First-principles data

Q: What does r2SCAN meta-GGA give for Sn<sub>2</sub>GeTe<sub>3</sub> (space group P3<sub>1</sub>)?
A: The lattice thermal conductivity in its best direction at 300 K by the Boltzmann equation in r2SCAN is 1.30 W/(m K).

Task: estimate the r²SCAN+rVV10 result for ThOTe (space group P4/nmm).
Answer: shear modulus 55 GPa and Young's modulus 135 GPa

Q: What does r2SCAN meta-GGA give for ScMnPt<sub>2</sub> (space group P4/mmm)?
A: The bulk modulus is 164 GPa.

Task: estimate the r²SCAN+U result for inverse trirutile Cr<sub>2</sub>MoO<sub>6</sub>.
Answer: largest atomic moment 2.36 μB, magnetisation 0.00 T and lead of parallel spins over the best other order -9 meV per magnetic atom

Task: estimate the at 0 K, r²SCAN result for Zn3MoN4 (space group Pmn21).
Answer: largest clamped Pockels coefficient r 1.96 pm/V, largest clamped n³r over the permittivity along the field 2.75 pm/V and clamped n³r in the best direction 38.1 pm/V

Task: estimate the Boltzmann equation in PBEsol result for chalcopyrite AgAlTe<sub>2</sub> (temperature: 300).
Answer: mean lattice thermal conductivity at 300 K by the Boltzmann equation in PBEsol 2.13 W/(m K), lattice thermal conductivity in its worst direction at 300 K by the Boltzmann equation in PBEsol 2.01 W/(m K), ratio of the best direction's lattice thermal conductivity to the worst's at 300 K by the Boltzmann equation in PBEsol 1.08, mean width of the phonons, as a share of their frequency, at 300 K by the Boltzmann equation in PBEsol 2.32 % and share of the lattice thermal conductivity that is tunnelling between modes at 300 K by the Boltzmann equation in PBEsol 3.82 %

Task: estimate the r2SCAN meta-GGA result for SnTa2MoTeSe2S3 (space group P-1).
Answer: volume 22.7 Å³ per atom

Task: estimate the DFT-LDA result for Mg2B2O (space group R-3m).
Answer: density 3.10 g/cm³, energy above competing phases 79 meV/atom and states at Fermi level 0.14 per eV per atom

Q: What does r2SCAN meta-GGA give for SbNOF₈ (space group P1, #1)?
A: The volume is 13.6 Å³ per atom.

Q: What does r²SCAN+U give for GaMoO<sub>4</sub> (space group I4<sub>1</sub>md)?
A: The largest atomic moment is 0.54 μB, the magnetisation is 0.00 T and the lead of parallel spins over the best other order is -9 meV per magnetic atom.

Q: What does r²SCAN+rVV10 give for Al<sub>2</sub>VS<sub>4</sub> (space group P-3m1) (temperature: 300) (remark: without scattering by spins)?
A: The lattice thermal conductivity in its best direction at 300 K by the Boltzmann equation in r2SCAN is 32.25 W/(m K), the mean lattice thermal conductivity with one isotope of each element at 300 K by the Boltzmann equation in r2SCAN is 22.50 W/(m K), the lattice thermal conductivity along a at 300 K by the Boltzmann equation in r2SCAN is 32.25 W/(m K), the lattice thermal conductivity along b at 300 K by the Boltzmann equation in r2SCAN is 32.25 W/(m K) and the lattice thermal conductivity along c at 300 K by the Boltzmann equation in r2SCAN is 2.39 W/(m K).

Q: What does strained cells' stresses (r²SCAN+rVV10) give for MgPo (space group R-3m) (temperature: 900, bands: hse06, carriers: electrons, doping: 19)?
A: The longitudinal modulus, as AMSET was given it is 75 GPa.

Task: estimate the r²SCANh result for Ba<sub>2</sub>Ti<sub>2</sub>NF<sub>9</sub> (space group P2).
Answer: computed least direct gap 4.51 eV and density 4.67 g/cm³

Q: What does HSE06 hybrid DFT give for Ba<sub>5</sub>Ti<sub>2</sub>N<sub>6</sub> (space group P-1)?
A: The volume is 20.0 Å³ per atom.

Q: What does a learned potential give for Na<sub>4</sub>Li<sub>2</sub>GeSbS<sub>2</sub> (space group I4/mmm)?
A: The height above the crystal of the lowest other structure that a search finds, as a learned potential, and not DFT, relaxes both is -8 meV per atom.

Q: What does r2SCAN meta-GGA give for the (10-11) surface of hcp Ag (space group P63/mmc)?
A: The surface energy is 0.97 J/m².
Experimentally, Ag (Fm-3m) has a mean surface energy of 1.14 J/m² (crystal-vapor).

Q: What does r²SCAN+rVV10 give for In<sub>11</sub>HfSn<sub>4</sub>O<sub>24</sub> (space group C2)?
A: The shear modulus is 52 GPa and the Young's modulus is 140 GPa.

Task: estimate the r2SCAN meta-GGA result for ScAsS (space group P21/m).
Answer: net magnetic moment 0.00 μB per atom

Task: estimate the Boltzmann equation in r²SCAN+rVV10 result for B-V<sub>2</sub>O<sub>5</sub> (temperature: 300).
Answer: mean lattice thermal conductivity at 300 K by the Boltzmann equation in r2SCAN 7.82 W/(m K), lattice thermal conductivity in its worst direction at 300 K by the Boltzmann equation in r2SCAN 5.85 W/(m K), ratio of the best direction's lattice thermal conductivity to the worst's at 300 K by the Boltzmann equation in r2SCAN 1.75, mean width of the phonons, as a share of their frequency, at 300 K by the Boltzmann equation in r2SCAN 2.10 % and share of the lattice thermal conductivity that is tunnelling between modes at 300 K by the Boltzmann equation in r2SCAN 9.00 %
Measurements on V2O5 (Pmmn) find a thermal conductivity of 4.4 W/(m K) (298 K).

Task: estimate the r2SCAN meta-GGA result for ZrMo<sub>4</sub>Ge<sub>3</sub> (space group I4/mcm).
Answer: shear modulus 59 GPa and Young's modulus 161 GPa

Task: estimate the r²SCAN+DMFT at 600 K with a fixed double counting result for Na<sub>2</sub>Ni<sub>2</sub>Co<sub>3</sub>AlO<sub>12</sub> (space group C2/m) (double counting: fixed, bands: r2scan, kelvin: 600).
Answer: resistivity's change with a tenth of the assumed scattering rate 49 %

Task: estimate the r2SCAN meta-GGA result for Sc<sub>3</sub>ZrRh<sub>4</sub>AsTe<sub>3</sub> (space group P-43m).
Answer: volume 20.1 Å³ per atom

Q: What does r²SCAN+D4 give for TeSe (space group P3221)?
A: The bulk modulus is 19 GPa.

Q: What does HSE06 hybrid DFT give for ilmenite-type CuVO3 (space group R-3)?
A: The volume is 10.2 Å³ per atom.

Task: estimate the r²SCAN+rVV10 result for BaLaThCu<sub>2</sub>AuBi<sub>4</sub> (space group Cc).
Answer: formation energy -0.71 eV per atom

Q: What does r2SCAN meta-GGA give for Sc7HfIr16Al8 (space group Fm-3m)?
A: The shear modulus is 99 GPa and the Young's modulus is 258 GPa.

Q: What does r2SCAN meta-GGA give for a Zn<sub>3</sub>Si<sub>2</sub>O<sub>7</sub>(010) slab (space group C222<sub>1</sub>)?
A: The surface energy is 0.94 J/m².

Q: What does rev-vdW-DF2 give for Sn<sub>3</sub>Te<sub>4</sub> (space group R-3m)?
A: The density is 6.39 g/cm³, the energy above competing phases is 26 meV/atom and the states at Fermi level is 0.56 per eV per atom.

Task: estimate the DFT (PBEsol) result for Y₂PaRh₂ (space group C2/c, #15).
Answer: volume 22.9 Å³ per atom

Task: estimate the r2SCAN meta-GGA result for TiMnPt<sub>2</sub>Si<sub>2</sub> (space group Pmn2<sub>1</sub>).
Answer: density 10.32 g/cm³, energy above competing phases 29 meV/atom, cohesive energy 5.61 eV/atom and states at Fermi level 0.50 per eV per atom

Q: What does r²SCAN+U give for Li<sub>3</sub>Cu<sub>3</sub>Mg<sub>15</sub>Ni<sub>16</sub>TaO<sub>38</sub> (space group R3) (temperature: 300)?
A: The share of the heat-carrying phonons' scattering that is by four-phonon collisions at 300 K by the Boltzmann equation in r2SCAN+U is 6.2 % and the free path beyond which half of the heat is carried at 300 K by the Boltzmann equation in r2SCAN+U is 204.2 nm.

Q: What does r2SCAN meta-GGA give for CaLu<sub>2</sub>O<sub>4</sub> (space group Pnma)?
A: The shear modulus is 75 GPa and the Young's modulus is 187 GPa.